Within r2SCAN+rVV10, a full inhibitor layer of hexamethyldisilazane (bound by SiMe3(NHSiMe3) → Si2C6H18N* + ½ H2) on clean Ru(0001) (grafting density 1.9 molecules/nm², 1.57 nm² simulation cell) (remark: this method missed its lab check on layers' densities and losses) is found to have a mean reaction energy per molecule of -1.29 eV and a reaction energy of putting back the most weakly held molecule of -1.21 eV.
A full inhibitor layer of octylphosphonic acid (bound by OctPO3H2 → PC8H18O3* + ½ H2) on clean W(110) (grafting density 5.4 molecules/nm², 1.48 nm² simulation cell) was studied in r2SCAN+rVV10 (remark: this method missed its lab check on layers' densities and losses; its electronic state is in doubt), where its mean reaction energy per molecule equals -3.24 eV and its reaction energy of putting back the most weakly held molecule equals -2.90 eV.